DFT results

When PdTa3 [Cmcm, no. 63] is calculated with PET-OMat-S (machine-learned potential) (remark: without LO-TO splitting), the highest-frequency Γ mode without LO–TO splitting is 178 cm^-1.

We ran hybrid DFT (HSE06) on Pt4Si3Sr2Ta [P-4m2, no. 115] and found that its DOS within ~0.2 eV of E_F is 0.372 states/eV per atom.

When Ba4Hf3RuO12 [P4/mmm] is calculated with SevenNet-l3i5 (machine-learned potential) (remark: without LO-TO splitting), the highest-frequency Γ mode without LO–TO splitting is 688 cm^-1.

We ran DFT (PBEsol) on MnNiGa2 [P4/mmm] (remark: without LO-TO splitting) and found that its highest-frequency Γ mode without LO–TO splitting is 263 cm^-1.